Simulation summary

crystal; space group; system; functional; remark; formation enthalpy [eV atom⁻¹]
monoclinic TiSn₄S₅Se₅; #8; -; r2SCAN+D3(BJ); -; -0.67
monoclinic KAuCdS₂; #13; -; PET-OMat-S (machine-learned potential); -; -0.72
LaPt2Ga; P63/mmc; -; r2SCAN meta-GGA; -; -1.08
Ti4Co5Cu; P4/mmm; -; PET-OMat-S (machine-learned potential); -; -0.32
tetragonal YScCr₂O₈; #119; -; DFT (PBEsol); -; -2.60
tetragonal Zr₃Fe; #123; -; DFT (PBEsol); -; -0.09
orthorhombic Ba₃Rh; #63; -; DFT (PBEsol); -; -0.14
In5AsSb4; I-4; -; r2SCAN meta-GGA; -; -0.27
rhombohedral Ta₃V₃Nb; #148; -; HSE06 hybrid DFT; doubtful: it relaxed to a cell whose proportions differ from the given one's by over 8%; 0.03
rhombohedral Ba₂AuSi; #160; -; r2SCAN+SOC; doubtful: it includes the strain energy of another functional's geometry; -0.60
trigonal Tl₂Po; #143; -; optB88-vdW; doubtful: it includes the strain energy of another functional's geometry; -0.20
orthorhombic CoNi₂B; #63; -; DFT (PBEsol); -; -0.20
rhombohedral BaPdAgZn; #160; -; r2SCAN-L; doubtful: it includes the strain energy of another functional's geometry; -0.42
monoclinic Cs₄Sb₂O₅; #8; -; HSE06 hybrid DFT; -; -1.51
CdSnO3; R-3c; -; r2SCAN meta-GGA; -; -1.64
Hf3Zr2S6Te4; Cm; sheet, 1 layer; rVV10; -; -1.22
cubic Ti₄Ni₃Ag₅Al₄; #215; -; r2SCAN+rVV10; -; -0.23
rhombohedral In₃Ga₃PAs₅; #146; -; rSCAN; -; -0.38
hexagonal Ti₃Co₂Au₃; #189; -; HSE06 hybrid DFT; doubtful: it includes the strain energy of another functional's geometry; -0.29
tetragonal Sc₄ZrRu₅; #123; -; PET-OMAD-S (machine-learned potential); -; -0.56
Nb2WGe6; C222; -; HSE06 hybrid DFT; -; -0.23
tetragonal Y₄Al₂O; #139; -; DFT-LDA; doubtful: it includes the strain energy of another functional's geometry; -1.13
tetragonal CaNi₄Sn₆; #121; -; r2SCAN-L; doubtful: it includes the strain energy of another functional's geometry; -0.22
orthorhombic Cs₂SnBr₂Cl₂I₂; #69; -; r2SCAN meta-GGA; -; -1.51
monoclinic Y₅HfP₆; #12; -; r2SCAN meta-GGA; -; -1.81
CaLa2P; R-3m; -; r2SCAN+SOC; -; -0.84
Co7Cu3; Amm2; -; r2SCAN meta-GGA; -; 0.09
monoclinic Cu₂Ga₂SeTe₃; #8; -; N12; doubtful: it includes the strain energy of another functional's geometry; -0.27
trigonal Hf₉TaNb₂O₃; #164; -; OFR2; doubtful: it includes the strain energy of another functional's geometry; -1.07
trigonal Mg₄Rh₂Ag₃; #164; -; PET-MAD-S 1.6 (machine-learned potential); -; -0.31
monoclinic Ti₃VC₂N₂; #12; -; r2SCAN+D3(BJ); -; -1.39
orthorhombic Sc₈C₄S₂TeSe; #44; -; BEEF-vdW; doubtful: it includes the strain energy of another functional's geometry; -1.20